Calculated properties

Ba3Sr6Pt (R-3m) / r2SCAN meta-GGA / electrons per atom (filled shells, Ba 5p): 6.0 / band centre from the Fermi level (filled shells, Ba 5p): -14.77 eV / electrons per atom (filled shells, Pt 5d): 9.6 / band centre from the Fermi level (filled shells, Pt 5d): -3.07 eV
C16H14F3N3O3 (No. 2) / r2SCAN+rVV10 / electrons per atom (filled shells, C 2p): 2.5 / band centre from the valence band top (filled shells, C 2p): -5.72 eV / electrons per atom (filled shells, H 1s): 0.6 / band centre from the valence band top (filled shells, H 1s): -5.82 eV / electrons per atom (filled shells, O 2p): 4.7 / band centre from the valence band top (filled shells, O 2p): -3.82 eV
Y2Pd3AlSi4 (P-4m2) / r2SCAN meta-GGA / electrons per atom (filled shells, Y 4d): 2.1 / band centre from the Fermi level (filled shells, Y 4d): -2.76 eV / electrons per atom (filled shells, Pd 4d): 9.2 / band centre from the Fermi level (filled shells, Pd 4d): -4.34 eV / electrons per atom (filled shells, Al 3p): 2.2 / band centre from the Fermi level (filled shells, Al 3p): -4.61 eV
ZnSrBaTe3 (No. 62) / r2SCAN+rVV10 / electrons per atom (filled shells, Ba 5p): 6.0 / band centre from the valence band top (filled shells, Ba 5p): -12.87 eV / electrons per atom (filled shells, Zn 3d): 10 / band centre from the valence band top (filled shells, Zn 3d): -6.78 eV / electrons per atom (filled shells, Te 5s): 1.9 / band centre from the valence band top (filled shells, Te 5s): -10.19 eV
La2Zn4Al3Ge (P-4m2) / r2SCAN meta-GGA / electrons per atom (filled shells, La 5d): 2.5 / band centre from the Fermi level (filled shells, La 5d): -2.25 eV / electrons per atom (filled shells, La 4f): 0.2 / band centre from the Fermi level (filled shells, La 4f): -1.55 eV / electrons per atom (filled shells, Zn 3d): 9.9 / band centre from the Fermi level (filled shells, Zn 3d): -7.66 eV
CaBi6O20As4 (No. 2) / r2SCAN meta-GGA / electrons per atom (filled shells, Bi 6s): 1.8 / band centre from the valence band top (filled shells, Bi 6s): -7.74 eV / electrons per atom (filled shells, Bi 6p): 1.3 / band centre from the valence band top (filled shells, Bi 6p): -3.37 eV / electrons per atom (filled shells, As 4s): 0.5 / band centre from the valence band top (filled shells, As 4s): -8.28 eV
ThSiO4 (No. 141) / r2SCAN meta-GGA / electrons per atom (filled shells, O 2p): 4.9 / band centre from the valence band top (filled shells, O 2p): -2.12 eV
NiLa (No. 63) / r2SCAN meta-GGA / electrons per atom (filled shells, La 5d): 2.4 / band centre from the Fermi level (filled shells, La 5d): -1.98 eV / electrons per atom (filled shells, La 4f): 0.2 / band centre from the Fermi level (filled shells, La 4f): -1.55 eV / electrons per atom (filled shells, Ni 3d): 8.9 / band centre from the Fermi level (filled shells, Ni 3d): -1.81 eV
MoW2YO8 (No. 13) / r2SCAN+U / electrons per atom (filled shells, O 2p): 4.9 / band centre from the valence band top (filled shells, O 2p): -4.51 eV
YZrPd2 (P4/mmm) / r2SCAN meta-GGA / electrons per atom (filled shells, Y 4d): 2.0 / band centre from the Fermi level (filled shells, Y 4d): -2.19 eV / electrons per atom (filled shells, Zr 4d): 2.9 / band centre from the Fermi level (filled shells, Zr 4d): -2.71 eV / electrons per atom (filled shells, Pd 4d): 9.2 / band centre from the Fermi level (filled shells, Pd 4d): -3.68 eV
In4Pd2MgSr (No. 38) / r2SCAN meta-GGA / electrons per atom (filled shells, Pd 4d): 9.4 / band centre from the Fermi level (filled shells, Pd 4d): -3.26 eV / electrons per atom (filled shells, In 5s): 1.2 / band centre from the Fermi level (filled shells, In 5s): -5.71 eV / electrons per atom (filled shells, In 5p): 2.4 / band centre from the Fermi level (filled shells, In 5p): -2.79 eV
MnCuRbCl5 (No. 15) / r2SCAN+U+rVV10 / electrons per atom (filled shells, Cl 3p): 5.6 / band centre from the valence band top (filled shells, Cl 3p): -2.62 eV
NpScLi2Te4 (No. 10) / r2SCAN+rVV10 / electrons per atom (filled shells, Sc 3d): 1.6 / band centre from the valence band top (filled shells, Sc 3d): -2.75 eV / electrons per atom (filled shells, Np 6d): 2.1 / electrons per atom (filled shells, Np 5f): 4.2 / band centre from the valence band top (filled shells, Np 5f): -0.92 eV / electrons per atom (filled shells, Te 5s): 1.7
AuNb2TiN (No. 123) / r2SCAN meta-GGA / electrons per atom (filled shells, Ti 3d): 2.8 / band centre from the Fermi level (filled shells, Ti 3d): -2.07 eV / electrons per atom (filled shells, Nb 4d): 4.1 / band centre from the Fermi level (filled shells, Nb 4d): -2.57 eV / electrons per atom (filled shells, Au 5d): 9.5 / band centre from the Fermi level (filled shells, Au 5d): -5.26 eV
C2H3KN8O2 (No. 2) / r2SCAN+rVV10 / electrons per atom (filled shells, N 2p): 3.3 / band centre from the valence band top (filled shells, N 2p): -4.50 eV / electrons per atom (filled shells, H 1s): 0.5 / band centre from the valence band top (filled shells, H 1s): -8.03 eV
Rh2MgGe2 (No. 11) / r2SCAN meta-GGA / electrons per atom (filled shells, Rh 4d): 8.5 / band centre from the Fermi level (filled shells, Rh 4d): -3.09 eV / electrons per atom (filled shells, Ge 4s): 1.4 / band centre from the Fermi level (filled shells, Ge 4s): -9.56 eV / electrons per atom (filled shells, Ge 4p): 2.8 / band centre from the Fermi level (filled shells, Ge 4p): -4.23 eV
Nb14TiHf (No. 65) / r2SCAN meta-GGA / electrons per atom (filled shells, Hf 5d): 3.0 / band centre from the Fermi level (filled shells, Hf 5d): -1.59 eV / electrons per atom (filled shells, Ti 3d): 2.7 / band centre from the Fermi level (filled shells, Ti 3d): -1.17 eV / electrons per atom (filled shells, Nb 4d): 4.3 / band centre from the Fermi level (filled shells, Nb 4d): -1.63 eV
NaCo2(SO3)2(OH)·H2O (No. 2) / r2SCAN+U+rVV10 / electrons per atom (filled shells, Co 3d): 7.2 / band centre from the valence band top (filled shells, Co 3d): -2.51 eV / electrons per atom (filled shells, H 1s): 0.3 / band centre from the valence band top (filled shells, H 1s): -7.75 eV / electrons per atom (filled shells, S 3p): 2.1 / band centre from the valence band top (filled shells, S 3p): -5.63 eV
BaIn3Bi4 (C2/m) / r2SCAN+rVV10 / electrons per atom (filled shells, Ba 5p): 6.0 / band centre from the Fermi level (filled shells, Ba 5p): -14.55 eV / electrons per atom (filled shells, In 5s): 1.3 / band centre from the Fermi level (filled shells, In 5s): -5.21 eV / electrons per atom (filled shells, In 5p): 1.9 / electrons per atom (filled shells, Bi 6s): 1.8
AuPd3Mg2 (No. 65) / r2SCAN meta-GGA / electrons per atom (filled shells, Pd 4d): 9.6 / band centre from the Fermi level (filled shells, Pd 4d): -2.65 eV / electrons per atom (filled shells, Au 5d): 9.8 / band centre from the Fermi level (filled shells, Au 5d): -4.48 eV
Ca3HfSi2O9 (P21/c) / r2SCAN meta-GGA / electrons per atom (filled shells, Hf 5d): 1.7 / band centre from the valence band top (filled shells, Hf 5d): -2.75 eV / electrons per atom (filled shells, Si 3p): 0.9 / band centre from the valence band top (filled shells, Si 3p): -3.83 eV / electrons per atom (filled shells, O 2p): 5.2 / band centre from the valence band top (filled shells, O 2p): -2.04 eV
Ti2Hg3Cs2S8 (No. 2) / r2SCAN+rVV10 / electrons per atom (filled shells, Cs 5p): 6.0 / band centre from the valence band top (filled shells, Cs 5p): -7.43 eV / electrons per atom (filled shells, Hg 5d): 9.9 / band centre from the valence band top (filled shells, Hg 5d): -6.37 eV / electrons per atom (filled shells, Ti 3d): 2.7 / band centre from the valence band top (filled shells, Ti 3d): -2.07 eV
La3GeS2 (P-3m1) / r2SCAN+rVV10 / electrons per atom (filled shells, La 5d): 2.0 / electrons per atom (filled shells, La 4f): 0.2 / band centre from the Fermi level (filled shells, La 4f): -2.09 eV / electrons per atom (filled shells, Ge 4s): 1.3 / band centre from the Fermi level (filled shells, Ge 4s): -7.30 eV / electrons per atom (filled shells, Ge 4p): 3.0
Li2PaPd5 (I4/mmm) / r2SCAN meta-GGA / electrons per atom (filled shells, Pa 6d): 3.2 / band centre from the Fermi level (filled shells, Pa 6d): -3.76 eV / electrons per atom (filled shells, Pa 5f): 1.6 / band centre from the Fermi level (filled shells, Pa 5f): -2.67 eV / electrons per atom (filled shells, Pd 4d): 9.2 / band centre from the Fermi level (filled shells, Pd 4d): -3.49 eV
Ag2PdIrBa6 (No. 146) / r2SCAN meta-GGA / electrons per atom (filled shells, Ba 5p): 6.0 / band centre from the Fermi level (filled shells, Ba 5p): -14.11 eV / electrons per atom (filled shells, Ir 5d): 8.9 / band centre from the Fermi level (filled shells, Ir 5d): -1.80 eV / electrons per atom (filled shells, Pd 4d): 9.7 / band centre from the Fermi level (filled shells, Pd 4d): -2.66 eV
C4H6PtS6 (P21/c) / r2SCAN+rVV10 / electrons per atom (filled shells, Pt 5d): 8.6 / band centre from the valence band top (filled shells, Pt 5d): -3.26 eV / electrons per atom (filled shells, C 2p): 3.2 / electrons per atom (filled shells, H 1s): 0.6 / band centre from the valence band top (filled shells, H 1s): -6.18 eV / electrons per atom (filled shells, S 3p): 4.1
ZnCuY2 (No. 123) / r2SCAN meta-GGA / electrons per atom (filled shells, Y 4d): 2.4 / band centre from the Fermi level (filled shells, Y 4d): -1.91 eV / electrons per atom (filled shells, Cu 3d): 9.7 / band centre from the Fermi level (filled shells, Cu 3d): -3.18 eV / electrons per atom (filled shells, Zn 3d): 9.9 / band centre from the Fermi level (filled shells, Zn 3d): -7.29 eV
inverse perovskite InPr3N / r2SCAN+rVV10 / electrons per atom (filled shells, N 2p): 4.0 / band centre from the Fermi level (filled shells, N 2p): -3.08 eV
Hf2N (No. 166) / r2SCAN meta-GGA / electrons per atom (filled shells, Hf 5d): 2.7 / band centre from the Fermi level (filled shells, Hf 5d): -2.54 eV / electrons per atom (filled shells, N 2p): 4.0 / band centre from the Fermi level (filled shells, N 2p): -5.69 eV
NiThSiH (No. 156) / r2SCAN meta-GGA / electrons per atom (filled shells, Si 3p): 3.0 / band centre from the Fermi level (filled shells, Si 3p): -2.28 eV / electrons per atom (filled shells, H 1s): 1.0 / band centre from the Fermi level (filled shells, H 1s): -5.59 eV
Co6Sc12Si (No. 204) / r2SCAN meta-GGA / electrons per atom (filled shells, Sc 3d): 1.9 / band centre from the Fermi level (filled shells, Sc 3d): -1.54 eV / electrons per atom (filled shells, Co 3d): 8.0 / band centre from the Fermi level (filled shells, Co 3d): -1.93 eV / electrons per atom (filled shells, Si 3p): 3.6 / band centre from the Fermi level (filled shells, Si 3p): -2.37 eV
AgMgBa (No. 62) / r2SCAN meta-GGA / electrons per atom (filled shells, Ba 5p): 6.0 / band centre from the Fermi level (filled shells, Ba 5p): -14.21 eV / electrons per atom (filled shells, Ag 4d): 9.9 / band centre from the Fermi level (filled shells, Ag 4d): -5.01 eV